Calculated properties

Crystal; Space group; Case; Functional; Remark; Result; expt.
Ge3Si5; R3m, rhombohedral; -0.8% uniaxial strain along [0001]; GFN1-xTB (tight binding); -; calculated Eg 0.26 eV; -
Cs5RbP2; P3m1, trigonal; -; PBEsol; -; "electronic DOS in a window of about ±0.2 eV centered on the Fermi energy 0.419 states/eV per atom; G_Hill 2.66 GPa; isotropic Young's modulus in the Voigt–Reuss–Hill (VRH) scheme 7.42 GPa; second-order elastic constant C11 15.19 GPa; second-order elastic constant C12 13.87 GPa; second-order elastic constant C13 4.75 GPa"; -
Ti4CN3; P2/m, monoclinic; -; LDA; -; electronic DOS in a window of about ±0.2 eV centered on the Fermi energy 0.359 states/eV per atom; -
Si4Ge3Sn; Pm, monoclinic; -; PET-OMAD-S (machine-learned potential); -; softest optical mode frequency at q = 0 (negative if unstable) 50.24 cm-1; -
Al2TeSe4; I4/m, tetragonal; at 1 GPa; r2SCAN; -; "a 7.538 Å; lattice constant c 6.335 Å; theoretical density 4.589 g/cm³; average nearest-neighbor distance 2.467 Å; min. Te–1NN distance 2.830 Å; longest Te bond length in the first coordination shell 2.830 Å"; -
Nb2TiBaO8; P-3m1, trigonal; -; HSE06; -; V/N 17.0 Å³/atom; -
Au2ScBa; P4/mmm, tetragonal; -; r2SCAN; -; electrical resistivity at 300 K 43.3 μΩ·cm; -
CuNa2RbO2; I4/mmm, tetragonal; on the lattice of CsNa2CuO2; LDA; -; calculated minimum direct band gap 1.774 eV; -
SnPdTi6; Pm-3, cubic; -; r2SCAN; -; "theoretical density 6.298 g/cm³; average nearest-neighbor distance 2.574 Å; a 5.131 Å; ⟨dNN⟩ (Sn site, 12-fold coordination) 2.889 Å"; -
Cd3LiTlO4; Cm, monoclinic; -; HSE06; -; "theoretical density 7.370 g/cm³; average nearest-neighbor distance 2.148 Å; a 12.03 Å; b lattice parameter 3.649 Å; lattice constant c 8.645 Å; conventional unit cell angle β 133.3 °"; -
Mo3Ti3Ge2Si; P-62m, hexagonal; +2% uniaxial strain along [0001], other dimensions held; r2SCAN; without LO-TO splitting; top zone-centre optical mode 440 cm-1; -
SnAl3Ru4; Pmmm, orthorhombic; on the lattice of Ru4Al3Ge; HSE06; -; electronic DOS in a window of about ±0.2 eV centered on the Fermi energy 0.488 states/eV per atom; -
platinum(IV) selenide (PtSe2); R-3m, rhombohedral; at 2 GPa; HSE06+D3(BJ); -; calculated Eg 0.00 eV; PtSe2 (1T, P-3m1): band gap 0.62 eV (film, bilayer, scanning tunneling spectroscopy)
RuIr; R-3m, rhombohedral; -; r2SCAN; -; "e-ph resistivity at 300 K (I ∥ ab) 6.526 μΩ·cm; phonon-limited resistivity along the c axis at 300 K 6.882 μΩ·cm; λ 0.547; electron MFP at 300 K 6.720 nm"; -
ZnSrSb; C2/m, monoclinic; -; LDA; -; formation energy -0.66 eV/atom; -
Al3Si; Pm-3m, cubic; -; PBEsol; -; formation energy 0.07 eV/atom; -
anatase (titania); -; +1.5% uniaxial strain along [110], other dimensions held; HSE06; -; calculated minimum direct band gap 3.907 eV; unstrained TiO2 (anatase, I41/amd): smallest direct gap 3.5 eV
GaIn3AsP3; R3m, rhombohedral; -; PBEsol; -; "softest optical mode frequency at q = 0 (negative if unstable) 38.28 cm-1; κl,avg (300 K) 17.84 W/(m K); κph(300 K) perpendicular to the c axis 19.78 W/(m K); orientation-averaged phonon thermal conductivity at 300 K for isotopically pure material 17.95 W/(m K)"; -
silicon dioxide (SiO2); Cc, monoclinic; +0.8% biaxial strain in the (010) plane; r2SCAN; -; "softest optical mode frequency at q = 0 (negative if unstable) 39.80 cm-1; average high-frequency dielectric constant 2.125; polarization-averaged long-wavelength refractive index 1.458"; "unstrained SiO2 (phase not stated): electronic permittivity 2.3 (from n squared); unstrained SiO2 (tridymite, Cc): refractive index 1.47 (at 589 nm, average over directions)"
Zn6ZrSc2; P6/mmm, hexagonal; -; MACE-MPA-0 (machine-learned potential); without LO-TO splitting; top zone-centre optical mode 216 cm-1; -
TiPtSn; F-43m; on the lattice of TiPtGe; HSE06; -; calculated minimum direct band gap 2.516 eV; -
PtNiRh4La2B2; I4/mmm, tetragonal; -; PBEsol+DMFT; -; "maximum long-time d-shell magnetic moment in the paramagnetic phase 0.023 μB; instantaneous d-shell moment (maximum over sites) 1.203 μB; quasiparticle mass enhancement 1.095"; -
W2Ti2C3; I4/mmm, tetragonal; -; PBEsol; -; bulk modulus K 278 GPa; -
InB3Sb2As2; Amm2; -4.5% biaxial strain in the (001) plane; r2SCAN; -; "longest In bond length in the first coordination shell 2.641 Å; out-of-plane strain normal to (001) 3.094 %"; -
SnGeSSe; Pmmn, orthorhombic; at 1.5 GPa; HSE06; -; V/N 23.5 Å³/atom; -
Ni3Sn-type InTi3; -; -; HSE03; -; V/N 17.9 Å³/atom; -
Rh2SnCu9; Immm, orthorhombic; -; LDA; -; electronic DOS in a window of about ±0.4 eV centered on the Fermi energy 0.528 states/eV per atom; -
ZnHgMgS3; Imm2, orthorhombic; -; HISS+SOC; -; calculated minimum direct band gap 2.705 eV; -
CdZnS2; P-4m2; +1.6% uniaxial strain along [001]; Stillinger-Weber (force field); -; V/N 22.3 Å³/atom; -
Ca2Zn3S4Se; I-4m2; -; PBEsol; -; "softest optical mode frequency at q = 0 (negative if unstable) -31.70 cm-1; average high-frequency dielectric constant 5.281; polarization-averaged long-wavelength refractive index 2.298; linear birefringence (e-ray index minus o-ray index) -0.027"; -
Li2MgSiTe4; I-42m, tetragonal; -; PBEsol; -; V/N 29.6 Å³/atom; -
NbZr3Ti2N6; P-3m1; -; r2SCAN; -; formation energy -1.77 eV/atom; -